Simulation summary

Ta8Zn in I4/mmm, (110) surface, 13.6 Å film / vdW-DF2 / density of electronic states g(E) within roughly 0.2 eV on either side of the Fermi level: 0.980 states/eV per atom
Ga2Ni2Sr, (001) slab, roughly 9 angstroms thick, using the ordered phase's crystallographic axes, outermost nickel atoms replaced by platinum / HSE06 / density of electronic states g(E) within roughly 0.2 eV on either side of the Fermi level: 0.364 states/eV per atom
PdTeSe in P21/m, (0 1 0) facet, thickness t = 11.7 Å / HSE06 / density of electronic states g(E) within roughly 0.2 eV on either side of the Fermi level: 0.339 states/eV per atom
InBaTeO6 in P312, (11-20) facet, thickness t = 8.2 Å / MS0 / density of electronic states g(E) within roughly 0.2 eV on either side of the Fermi level: 0.878 states/eV per atom